compound & space group & method & remark & net magnetic moment μ [Bohr magnetons per atom] \\
\hline
orthorhombic LiCl·H$_2$O & No. 51 & DFT (r2SCAN) & - & 0.00 \\
rhombohedral TlCuSc$_2$Se$_4$ & No. 160 & DFT (r2SCAN) & - & 0.00 \\
hexagonal ThRuAl & No. 189 & DFT (r2SCAN) & - & 0.00 \\
orthorhombic K$_3$OCl & No. 62 & r2SCAN+rVV10 & - & 0.00 \\
TbAl3 & R-3m & DFT (r2SCAN) & 4f moments left out & 0.00 \\
Mg10Os4SiH24 & I4/m & DFT (r2SCAN) & - & 0.00 \\
tetragonal TlBi(AsO$_4$)$_2$ & No. 119 & r2SCAN+rVV10 & - & 0.00 \\
tetragonal lutetium monosilicide & No. 141 & DFT (PBE) & - & 0.00 \\
RbFeO2 & Fd-3m & r2SCAN+U & - & 0.00 \\
hexagonal BaAgAs & No. 194 & DFT (r2SCAN) & - & 0.00 \\
RaRh2 & Fd-3m & DFT (r2SCAN) & the magnetic order is undecided & 0.14 \\
tetragonal LaScSb & No. 129 & r2SCAN+rVV10 & - & 0.03 \\
cubic lutetium nitride & No. 225 & DFT (PBE) & - & 0.00 \\
orthorhombic PdBi & No. 63 & DFT (r2SCAN) & - & 0.00 \\
tetragonal PdPtCu & No. 107 & DFT (r2SCAN) & - & 0.00 \\
triclinic RhIr$_2$Te$_6$ & No. 2 & DFT (r2SCAN) & - & 0.00 \\